VNiRhIr (Pmmm, orthorhombic) / r2SCAN meta-GGA / quadrupole coupling size (Ni) 3.41 MHz / highest NQR line (Ni) 1.71 MHz / field gradient Vzz (Rh) 4.88 ×10²¹ V/m² / field gradient's asymmetry (Rh) 0.39
BaAg$_2$BiSb (P4/nmm, tetragonal) / r²SCAN+rVV10 / quadrupole coupling size (Bi) 624 MHz / highest NQR line (Bi) 104 MHz / field gradient Vzz (Sb) 4.40 ×10²¹ V/m² / field gradient's asymmetry (Sb) 0.00 / quadrupole coupling size (Sb) 57.8 MHz / highest NQR line (Sb) 17.3 MHz